1. gas-phase reaction RuCpEt(CO)2 + H2O → RuCp(OH)(CO)2 + C2H6: ωB97M(2)//PBE0-D3(BJ) (remark: not checked against measurements; the barrier from the reactants' complex may be much higher) activation enthalpy at 298 K (one step, from separated reactants) 221.3 kJ/mol
2. gas-phase reaction AsBr3 + H2O → AsBr2(OH) + HBr: PBE0-D3(BJ) (remark: not checked against measurements; the barrier from the reactants' complex may be much higher) activation enthalpy at 298 K (one step, from separated reactants) 55.1 kJ/mol, activation entropy at 298 K and 1 bar (one step, from separated reactants) -143 J/(mol K)
3. gas-phase reaction Si2H6 → SiH4 + SiH2: rev-vdW-DF2//ωB97M-V (remark: the same calculation in ωB97M-V missed its lab check on main-group barriers; the saddle lies below the separated products) activation enthalpy at 298 K (one step) 161.3 kJ/mol
4. the gas-phase protolysis InCl3 + HCOOH → In(HCOO)Cl2 + HCl: ωB97M-V//ωB97X-D3(BJ) (remark: this method missed its lab check on activation energies; the saddle lies below the separated products) activation enthalpy at 298 K (from separated reactants, singlet path) -9.1 kJ/mol
5. gas-phase reaction PtO2 → Pt + O2: r²SCAN+rVV10//PBE0-D3(BJ) (remark: the same calculation in ωB97M-V missed its lab check on main-group barriers) activation enthalpy at 298 K (one step) 389.1 kJ/mol
6. gas-phase reaction Sn(NMe2)4 + NH3 → Sn(NH2)(NMe2)3 + HNMe2: ωB97M(2)//PBE0-D3(BJ) (remark: not checked against measurements; the barrier from the reactants' complex may be much higher) activation enthalpy at 298 K (one step, from separated reactants) 38.1 kJ/mol
7. gas-phase reaction SnMe(NMe2)3 + NH3 → Sn(NH2)(NMe2)3 + CH4: ωB97M-V//PBE0-D3(BJ) (remark: not checked against measurements; the barrier from the reactants' complex may be much higher) activation enthalpy at 298 K (one step, from separated reactants) 163.8 kJ/mol, Gibbs energy of activation at 298 K and 1 bar (one step, from separated reactants) 211 kJ/mol, Gibbs energy of activation at 500 K and 1 bar (one step, from separated reactants) 242 kJ/mol, Gibbs energy of activation at 700 K and 1 bar (one step, from separated reactants) 271 kJ/mol
8. the gas-phase reaction Ni(EtCp)2 → Ni(EtCp)(CH3) + cyclo[C(CH2)CHCHCHCH]: PBE0-D3(BJ) (remark: the same calculation in ωB97M-V missed its lab check on main-group barriers; a bond opens before this saddle, over an unknown barrier) activation enthalpy at 298 K (one step) 270.0 kJ/mol, activation entropy at 298 K and 1 bar (one step) 5 J/(mol K)
9. gas-phase reaction Co(iPr-amd)3 + H2O → Co(OH)(iPr-amd)2 + HiPr-amd, iPr-amd: N,N'-diisopropylacetamidinato: ωB97M(2)//PBE0-D3(BJ) (remark: not checked against measurements; the saddle lies below the separated products; the products need a change of spin; the barrier from the reactants' complex may be much higher) activation enthalpy at 298 K (one step, from separated reactants) 93.6 kJ/mol
10. exchange reaction SiCl4(g) + SiH4(g) → SiHCl3(g) + SiH3Cl(g): ωB97M-V//ωB97X-D3(BJ) (remark: not checked against measurements) activation enthalpy at 298 K (from separated reactants, singlet path) 188.5 kJ/mol
11. the gas-phase reaction V(OMe)4 + H2O → V(OH)(OMe)3 + MeOH: PBE0-D3(BJ) (remark: not checked against measurements; the barrier from the reactants' complex may be much higher) activation enthalpy at 298 K (one step, from separated reactants) 16.2 kJ/mol, activation entropy at 298 K and 1 bar (one step, from separated reactants) -165 J/(mol K)
12. gas-phase reaction Sr(C5Me5)2 + HF → Sr(C5Me5)F + C5Me5H: ωB97M(2)//PBE0-D3(BJ) (remark: not checked against measurements; the saddle lies below the separated products; the reactants first form a complex; the barrier from the reactants' complex may be much higher) activation enthalpy at 298 K (one step, from separated reactants) -50.3 kJ/mol
13. gas-phase reaction Mg(NEtMe)2 → MgH(NEtMe) + MeN=CHMe: CCSD(T)//PBE0-D3(BJ) (remark: not checked against measurements; the saddle lies below the separated products) activation enthalpy at 298 K (one step) 121.1 kJ/mol
14. the gas-phase insertion SiH2Cl2 + SiF2 → SiH2ClSiClF2: CCSD(T)//ωB97X-D3(BJ) (remark: the same calculation in ωB97M-V missed its lab check on activation energies) activation enthalpy at 298 K (from separated reactants, singlet path) 63.5 kJ/mol
15. gas-phase reaction HfCl4 + cyclo[OSiH2OSiH2] → Hf(OSiH2OSiH2Cl)Cl3, second reactant: a molecular model of a siloxane ring of two Si; surface modeled: silica: r²SCAN-D4//ωB97X-D3(BJ) (remark: not checked against measurements) activation enthalpy at 298 K (from separated reactants, singlet path) -45.6 kJ/mol
16. gas-phase reaction GeH3(OtBu) → GeH2 + tBuOH: r²SCAN-D4//PBE0-D3(BJ) (remark: not checked against measurements) activation enthalpy at 298 K (one step) 212.6 kJ/mol
17. gas-phase proton-transfer reaction Al(CH3)3 + HI → Al(CH3)2I + CH4: PW6B95-D3(BJ)//ωB97X-D3(BJ) (remark: the same calculation in ωB97M-V missed its lab check on activation energies) activation enthalpy at 298 K (from separated reactants, singlet path) -3.6 kJ/mol
18. exchange reaction ZrF4(g) + SiH2Cl2(g) → ZrClF3(g) + SiH2ClF(g): r²SCAN-D4//ωB97X-D3(BJ) (remark: not checked against measurements) activation enthalpy at 298 K (from separated reactants, singlet path) 28.3 kJ/mol
19. gas-phase reaction Ge(OiPr)4 → GeH(OiPr)3 + Me2CO: r²SCAN-D4//PBE0-D3(BJ) (remark: not checked against measurements) activation enthalpy at 298 K (one step) 217.8 kJ/mol
20. gas-phase abstraction from Ni(dmap)2 by atomic H to form Ni(CH3N(CH3)CH2CH(CH2)O)(dmap) and H2, dmap: 1-dimethylamino-2-propoxide: PW6B95-D3(BJ)//ωB97X-D3(BJ) (remark: the same calculation in ωB97M-V missed its lab check on activation energies; spin-contaminated) activation enthalpy at 298 K (from separated reactants, doublet path) 29.3 kJ/mol
21. gas-phase reaction Rh(iPr-amd)(cod) + H2 → RhH(cod) + HiPr-amd, cod: 1,5-cyclooctadiene, iPr-amd: N,N'-diisopropylacetamidinato: ωB97M(2)//PBE0-D3(BJ) (remark: not checked against measurements; the saddle lies below the separated products; oxidative addition wasn't searched) activation enthalpy at 298 K (one step, from separated reactants) 76.6 kJ/mol
22. gas-phase abstraction reaction of H atoms with ScCl3 to give ScCl2 and HCl: PW6B95-D3(BJ)//ωB97X-D3(BJ) (remark: the same calculation in ωB97M-V missed its lab check on activation energies; the saddle lies below the separated products) activation enthalpy at 298 K (from separated reactants, doublet path) 9.5 kJ/mol
23. gas-phase reaction Rh(acac)3 + H2O → Rh(OH)(acac)2 + Hacac, acac: acetylacetonato: ωB97M(2)//PBE0-D3(BJ) (remark: not checked against measurements; the saddle lies below the separated products; a lower saddle may have been missed; the barrier from the reactants' complex may be much higher) activation enthalpy at 298 K (one step, from separated reactants) 107.6 kJ/mol
24. gas-phase reaction Si(OCH3)3(CH2CH2CH3) + cyclo[CH2SiH2CH2SiH2] → Si(OCH3)2(CH2CH2CH3)(CH2SiH2CH2SiH2OCH3), second reactant: a molecular model of a carbosilane ring of two Si; surface modeled: a low-k organosilicate: PW6B95-D3(BJ)//ωB97X-D3(BJ) (remark: not checked against measurements) activation enthalpy at 298 K (from separated reactants, singlet path) 135.6 kJ/mol
25. the gas-phase reaction MoCpH(CO)3 + NH3 → MoCp(NH2)(CO)3 + H2: PBE0-D3(BJ) (remark: not checked against measurements; the barrier from the reactants' complex may be much higher) activation enthalpy at 298 K (one step, from separated reactants) 274.8 kJ/mol, activation entropy at 298 K and 1 bar (one step, from separated reactants) -151 J/(mol K)
26. gas-phase reaction TiH4 + H2O → TiH3(OH) + H2: ωB97M-V//PBE0-D3(BJ) (remark: not checked against measurements; the reactants first form a complex; the barrier from the reactants' complex may be much higher) activation enthalpy at 298 K (one step, from separated reactants) -50.0 kJ/mol, Gibbs energy of activation at 298 K and 1 bar (one step, from separated reactants) -13 kJ/mol, Gibbs energy of activation at 500 K and 1 bar (one step, from separated reactants) 12 kJ/mol, Gibbs energy of activation at 700 K and 1 bar (one step, from separated reactants) 37 kJ/mol
27. gas-phase reaction Zr(NMe2)3(OEt) → ZrH(NMe2)3 + MeCHO: CCSD(T)//PBE0-D3(BJ) (remark: not checked against measurements; the saddle lies below the separated products) activation enthalpy at 298 K (one step) 208.0 kJ/mol
28. the gas-phase reaction In(iPr)3 → InH(iPr)2 + propene: PBE0-D3(BJ) (remark: not checked against measurements) activation enthalpy at 298 K (one step) 133.9 kJ/mol, activation entropy at 298 K and 1 bar (one step) -27 J/(mol K)
29. the gas-phase reaction Si(OEt)4 + HF → SiF(OEt)3 + EtOH: CCSD(T)//PBE0-D3(BJ) (remark: not checked against measurements; the barrier from the reactants' complex may be much higher) activation enthalpy at 298 K (one step, from separated reactants) 57.1 kJ/mol
30. gas-phase reaction HfCl4 + Si(OH)(OSiH3)3 → Hf(OSi(OSiH3)3)Cl3 + HCl, second reactant: a molecular model of a lone silanol; surface modeled: silica: r²SCAN-D4//ωB97X-D3(BJ) (remark: not checked against measurements; the saddle lies below the separated products; another of the model's groups binds in the highest saddle, which may lie too low) activation enthalpy at 298 K (from separated reactants, singlet path) -26.0 kJ/mol
31. gas-phase reaction Rh(MeCp)(chd) → Rh(cyclo[CH2CHCHCHCHCH]) + cyclo[C(CH3)CHCH2CHCH], chd: 1,3-cyclohexadiene: r²SCAN-D4//PBE0-D3(BJ) (remark: the same calculation in ωB97M-V missed its lab check on main-group barriers; the saddle lies below the separated products) activation enthalpy at 298 K (one step) 268.5 kJ/mol
32. gas-phase abstraction reaction of H atoms with NiCl2 to give NiCl and HCl: PBE0-D3(BJ)//ωB97X-D3(BJ) (remark: the same calculation in ωB97M-V missed its lab check on activation energies; the saddle lies below the separated products) activation enthalpy at 298 K (from separated reactants, doublet path) -134.8 kJ/mol